Calculated properties

crystal	space group	system	theory	remark	result
orthorhombic MgBaAs2	Fmm2, #42	-	r2SCAN+rVV10	-	quadrupole coupling size (Mg) 1.12 MHz; highest NQR line (Mg) 0.336 MHz
trigonal PtIrRh	P3m1, #156	193Ir Mössbauer parameters	r2SCAN	-	quadrupole splitting (Ir) 0.70 mm/s; field gradient Vzz (Ir) 4.51 ×10²¹ V/m²; field gradient's asymmetry (Ir) 0.00
monoclinic ordered Mg0.5Hg0.5Se	Cm, #8	-	r2SCAN+rVV10	-	rms displacement at 298 K (Se, a) 0.121 Å; rms displacement at 298 K (Se, b) 0.112 Å; rms displacement at 298 K (Se, c) 0.127 Å
tetragonal BaTiO3	P4mm	Ru on Ti's site	HSE06	By its imaginary polar vibration the perfect crystal would distort at 0 K, and these numbers are for the undistorted form	zero phonon line (electron capture at charge +1) 1.73 eV; relaxation energy (electron capture at charge +1) 0.91 eV; mean phonon energy (electron capture at charge +1) 74 meV; lower bound on the Huang Rhys factor (electron capture at charge +1) 12.3; classical barrier to nonradiative capture (electron capture at charge +1) 0.19 eV; emission peak if radiative (electron capture at charge +1) 0.82 eV
monoclinic ZrO2	P21/c, #14	O-H pair (O_i–H_i)	r2SCAN	-	metastable transition level above valence band (+3/+2) -0.04 eV; metastable transition level above valence band (+2/+1) 0.12 eV
Cu4SiP8	I41/a	interstitial H	HSE06	-	transition level above valence band (+1/-1) 1.18 eV; transition level below conduction band (+1/-1) 0.75 eV
tetragonal Ir6RhMn	P4/mmm, #123	-	r2SCAN + spin-orbit coupling	-	magnetic anisotropy constant -8.33 MJ/m³; magnetic anisotropy energy -5.8 meV per magnetic atom
orthorhombic Pt2NiZnO6	Cmmm, #65	-	GW (G₀W₀@r2SCAN)	-	calculated band gap 1.5 eV